| compound | space group | system | theory | remark | result |
|---|---|---|---|---|---|
| Si | - | Ag–H defect pair ($\mathrm{Ag_{Si}}$–$\mathrm{H_{i}}$), μ$_{tot}$(q = 0) = 2 μB, μ$_{tot}$(q = -1) = 1 μB | r2SCAN meta-GGA | the spin is unsure; this method missed its lab check | acceptor ionization energy (−/0) 0.56 eV; (−/0) defect level below the bottom of the conduction band 0.22 eV |
| C | Fd-3m | Al on C's site | r2SCAN with HSE06 band edges | the host's gap may be too narrow; this method missed its lab check | (0/+) defect level above the top of the valence band 0.45 eV; donor ionization energy (0/+) 4.85 eV; acceptor ionization energy (−/0) 1.23 eV; (−/0) defect level below the bottom of the conduction band 4.06 eV |
| lanthanum atom replacing tungsten in a free-standing 2H-WS$_{2}$ monolayer | - | - | HSE06 hybrid DFT | a charge is only barely stable; such values missed their lab check | (0/+) defect level above the top of the valence band 0.03 eV; donor ionization energy (0/+) 2.34 eV; charge-state transition energy E(+1/0) on the absolute vacuum scale -6.09 eV |
| an extra Sn atom in amorphous AlN | - | mean over cells' lowest sites | r2SCAN+rVV10 on r2SCAN geometries | not checked against measurements; a learned potential made the glass | (+/2+) defect level above the top of the valence band 1.03 eV; (0/+) defect level above the top of the valence band 1.41 eV |
| Hf-substitutional Nb in freestanding ML 1T-HfS$_{2}$ | - | - | r2SCAN+rVV10 + SOC | such values missed their lab check | (2−/−) defect level above the top of the valence band 1.94 eV; (2−/−) defect level below the bottom of the conduction band -0.37 eV; charge-state transition energy E(-1/-2) on the absolute vacuum scale -4.71 eV |
| monoclinic ordered Hf$_{0.5}$Zr$_{0.5}$O$_{2}$ | Pc | substitutional Cu impurity at the Hf site ($\mathrm{Cu_{Hf}}$), μ$_{tot}$(q = +1) = 4 μB, μ$_{tot}$(q = 0) = 3 μB | r2SCAN meta-GGA | one charge is never the lowest (negative U); the same atoms are lower as another defect; the spin is unsure; one charge would lose its carrier to a band; the host itself traps this carrier about as well; this method missed its lab check | (0/+) defect level above the top of the valence band -0.14 eV; donor ionization energy (0/+) 4.60 eV |
| β-Ga$_{2}$O$_{3}$ | - | substitutional Te impurity at the O site ($\mathrm{Te_{O}}$), on O bonded to 3 Ga at 1.91 Å on average, magnetization 1 μB per cell at charge +3 and 0 μB per cell at charge +2 | HSE06 hybrid DFT | one charge is never the lowest (negative U) | (2+/3+) defect level above the top of the valence band 1.52 eV; (2+/3+) defect level below the bottom of the conduction band 2.69 eV |
| sinoite (Si$_{2}$N$_{2}$O) | - | substitutional Sb impurity at the Si site ($\mathrm{Sb_{Si}}$), most stable geometry for each charge state | HSE06 hybrid DFT | not checked against measurements | acceptor ionization energy (−/0) 3.27 eV; ∂(ε(0/-1) − E$_{VBM}$)/∂P 25 meV/GPa; pressure coefficient of the (0/-1) transition level relative to the conduction band, as depth below the CBM 33 meV/GPa |
| GeSi3 | P-4m2 | Co on Si's site, an ordered alloy, on the 1c site with 4 Si neighbours at a mean 2.36 Å | HSE06 hybrid DFT | less sure for a partly filled d or f shell; this method missed its lab check | acceptor ionization energy (−/0) 0.47 eV; (−/0) defect level below the bottom of the conduction band 0.45 eV |
| 4H-SiC | P6$_{3}$mc | substitutional Cu impurity at the Si site ($\mathrm{Cu_{Si}}$), Si(h) site, total magnetization 2 μ_B (q = +1) and 3 μ_B (q = 0) | HSE06 hybrid DFT | the spin is unsure | (0/+) defect level above the top of the valence band 0.08 eV; donor ionization energy (0/+) 3.06 eV |
| zircon-type HfSiO$_{4}$ | - | Hf vacancy ($\mathrm{V_{Hf}}$), μ$_{tot}$(q = +1) = 1 μB, μ$_{tot}$(q = 0) = 0 μB | DD-r2SCAN | - | (0/+) defect level above the top of the valence band 1.80 eV; donor ionization energy (0/+) 6.79 eV |
| corundum (Al$_{2}$O$_{3}$) | - | substitutional Cd impurity at the Al site ($\mathrm{Cd_{Al}}$), μ$_{tot}$(q = +1) = 2 μB, μ$_{tot}$(q = 0) = 1 μB | DD-r2SCAN | - | (0/+) defect level above the top of the valence band 1.61 eV; donor ionization energy (0/+) 8.54 eV |
| zinc-blende SiGe | F-43m | interstitial Si, an ordered alloy, net spin 0 μB at charge +2 and 1 μB at charge +1 | HSE06 hybrid DFT | it has rearranged away from the named sites; one charge is never the lowest (negative U) | (+/2+) defect level above the top of the valence band 0.80 eV; (+/2+) defect level below the bottom of the conduction band 0.29 eV |
| monoclinic HfO2 | P21/c | Sr on Hf's site, net spin 2 μB at charge +2 and 1 μB at charge +1, in a metastable form at charge +1 | HSE06 hybrid DFT | the host itself traps this carrier about as well | (+/2+) defect level above the top of the valence band 0.47 eV; (+/2+) defect level below the bottom of the conduction band 5.25 eV |
| cubic TiSrO$_{3}$ | - | substitutional Na impurity at the Sr site ($\mathrm{Na_{Sr}}$) | r2SCAN with HSE06 band edges | the host's gap is unsure; the carriers probably lie mostly on the host's atoms; this method missed its lab check | (−/+) defect level above the top of the valence band 0.46 eV; (−/+) defect level below the bottom of the conduction band 2.87 eV |
| interstitial Al in amorphous TeO$_{2}$ | - | ensemble mean over amorphous models, lowest-energy site in each | r2SCAN meta-GGA | not checked against measurements; a learned potential made the glass; a charge between them is left out, as it didn't stay on the guest | (+/3+) defect level above the top of the valence band 1.75 eV |
| wurtzite GaN | P63mc | interstitial Rh, net spin 0 μB at charge +3 and 1 μB at charge +2 | r2SCAN meta-GGA | this method missed its lab check | (2+/3+) defect level above the top of the valence band 0.53 eV; (2+/3+) defect level below the bottom of the conduction band 1.84 eV |
| β-MoSi$_{2}$ | - | substitutional S impurity at the Si site ($\mathrm{S_{Si}}$) | r2SCAN with HSE06 band edges | an unsure finite-size correction; a charge may not be stable; this method missed its lab check | (+/2+) defect level above the top of the valence band 0.23 eV; (+/2+) defect level below the bottom of the conduction band 0.31 eV; (0/+) defect level above the top of the valence band 0.23 eV; donor ionization energy (0/+) 0.30 eV; (2−/0) defect level above the top of the valence band 0.49 eV; (2−/0) defect level below the bottom of the conduction band 0.05 eV |
| A-La$_{2}$O$_{3}$ | - | lanthanum–oxygen divacancy ($\mathrm{V_{La}}$–$\mathrm{V_{O}}$), most stable geometry for each charge state | HSE06 hybrid DFT | the pair may not be bound; its two charges lie on unlike sites or axes; not checked against measurements | (3−/2−) defect level above the top of the valence band 4.99 eV; ∂(ε(-2/-3) − E$_{VBM}$)/∂P 57 meV/GPa; pressure coefficient of the (-2/-3) transition level relative to the conduction band, as depth below the CBM -52 meV/GPa |
| monoclinic ordered Sc$_{0.125}$Al$_{0.875}$N | Cm | interstitial Ru atom ($\mathrm{Ru_{i}}$), alloy with an ordered atomic arrangement | G₀W₀@r2SCAN + r2SCAN relaxation energies | a lower state may be missing; not converged with the cell's size; less sure for a partly filled d or f shell; the host's gap may be too narrow; not checked against measurements | (2−/−) defect level above the top of the valence band 4.69 eV |
| ZnO | - | substitutional Pb impurity at the Zn site ($\mathrm{Pb_{Zn}}$) | HSE06 hybrid DFT | spin-orbit coupling matters here, and is left out; the host's gap may be too narrow | (+/2+) defect level above the top of the valence band 1.08 eV; (+/2+) defect level below the bottom of the conduction band 1.47 eV; (0/+) defect level above the top of the valence band 1.51 eV; donor ionization energy (0/+) 1.03 eV |
| freestanding 1T-PtSe$_{2}$ monolayer with one F adatom | - | - | r2SCAN+rVV10 | such values missed their lab check | (0/+) defect level above the top of the valence band 0.32 eV; donor ionization energy (0/+) 1.26 eV; charge-state transition energy E(+1/0) on the absolute vacuum scale -5.63 eV; acceptor ionization energy (−/0) 1.00 eV; (−/0) defect level below the bottom of the conduction band 0.58 eV; charge-state transition energy E(0/-1) on the absolute vacuum scale -4.95 eV |
| Se_i within the layer of freestanding monolayer WSe$_{2}$ (2H phase) under a biaxial compressive strain of 2% | - | - | rev-vdW-DF2 | the same atoms are lower as another defect; such values missed their lab check | acceptor ionization energy (−/0) 1.85 eV; (−/0) defect level below the bottom of the conduction band -0.31 eV; charge-state transition energy E(0/-1) on the absolute vacuum scale -3.38 eV |
| interstitial Ru in amorphous Zn$_{2}$SiO$_{4}$ | - | ensemble mean over amorphous models, lowest-energy site in each | DD-PBE0 on r2SCAN geometries | not checked against measurements; a learned potential made the glass | (3+/4+) defect level above the top of the valence band 1.83 eV; (2+/3+) defect level above the top of the valence band 3.02 eV; (+/2+) defect level above the top of the valence band 3.31 eV; (0/+) defect level above the top of the valence band 4.08 eV |
| Re on Mo's site beside a vacancy of S in free-standing monolayer 2H-MoS2 | - | - | rev-vdW-DF2 | such values missed their lab check | (0/+) defect level above the top of the valence band 0.49 eV; donor ionization energy (0/+) 1.24 eV; charge-state transition energy E(+1/0) on the absolute vacuum scale -5.67 eV; acceptor ionization energy (−/0) 1.65 eV; (−/0) defect level below the bottom of the conduction band 0.07 eV; charge-state transition energy E(0/-1) on the absolute vacuum scale -4.51 eV |
| MgAl2O4 spinel | Fd-3m | Mo on Mg's site | HSE06 hybrid DFT | less sure for a partly filled d or f shell; the host's gap may be too narrow | (0/+) defect level above the top of the valence band 4.91 eV; donor ionization energy (0/+) 2.27 eV; acceptor ionization energy (−/0) 6.16 eV; (−/0) defect level below the bottom of the conduction band 1.02 eV |
| beta-Si$_{3}$N$_{4}$ | - | Al–vacancy defect pair ($\mathrm{Al_{Si}}$–$\mathrm{V_{N}}$), most stable geometry for each charge state | HSE06 hybrid DFT | not checked against measurements | acceptor ionization energy (−/0) 3.58 eV; ∂(ε(0/-1) − E$_{VBM}$)/∂P 13 meV/GPa; pressure coefficient of the (0/-1) transition level relative to the conduction band, as depth below the CBM 1 meV/GPa |
| yttrium aluminum garnet (Al$_{5}$Y$_{3}$O$_{12}$) | - | substitutional Ru impurity at the Y site ($\mathrm{Ru_{Y}}$) | r2SCAN with HSE06 band edges | less sure for a partly filled d or f shell; a charge may not be stable; an unsure finite-size correction; the carriers may be the host's own; the host's gap may be too narrow | (3−/2−) defect level above the top of the valence band 6.03 eV; (3−/2−) defect level below the bottom of the conduction band 0.23 eV |
| rhombohedral ordered PbZr$_{0.5}$Ti$_{0.5}$O$_{3}$ | R3m | substitutional Sn impurity at the Pb site ($\mathrm{Sn_{Pb}}$), at the 3a Wyckoff position with 9 O nearest neighbours, average distance 2.77 Å | HSE06 hybrid DFT | the host's gap is unsure | (0/2+) defect level above the top of the valence band 1.28 eV; (0/2+) defect level below the bottom of the conduction band 2.65 eV |
| Aurivillius-phase Ta$_{2}$Bi$_{2}$SrO$_{9}$ | Cmc2$_{1}$ | substitutional Zn impurity at the Ta site ($\mathrm{Zn_{Ta}}$) | DD-RSH-CAM | - | (0/2+) defect level above the top of the valence band 1.25 eV; (0/2+) defect level below the bottom of the conduction band 3.22 eV |
| cubic ordered In$_{0.75}$Al$_{0.25}$As | P$\bar{4}$3m | substitutional Ti impurity at the Al site ($\mathrm{Ti_{Al}}$), alloy with an ordered atomic arrangement | DD-RSH-CAM | spin-orbit coupling matters here, and is left out; less sure for a partly filled d or f shell; this method missed its lab check | (0/+) defect level above the top of the valence band 0.29 eV; donor ionization energy (0/+) 0.86 eV |
| InGaZnO4 | P2/m | F on O's site next to N on O's site, with its cations ordered, in its lowest form at each charge | HSE06 hybrid DFT | the pair may not be bound; its two charges lie on unlike sites or axes; not checked against measurements | (+/3+) defect level above the top of the valence band 0.53 eV; ∂(ε(+3/+1) − E$_{VBM}$)/∂P -41 meV/GPa; pressure coefficient of the (+3/+1) transition level relative to the conduction band, as depth below the CBM 64 meV/GPa |